Computed values

Sb2N2S3F12 (C2) was studied in hybrid DFT (HSE06), where its calculated least direct gap equals 3.88 eV.
Within DFT (r2SCAN), ReCoCu2AuGe (P4/nmm, No. 129) is found to have a volume of 13.3 Å³/atom.